Simulation summary

r²SCAN predicts that N at the (11-23)[1-100] symmetric tilt grain boundary in hcp Ru (one solute atom per 0.83 nm²) (remark: this method missed its lab check) has an E_seg at the most stable segregation site, relative to an interstitial site in bulk Ru (negative if bound) of -1.55 eV.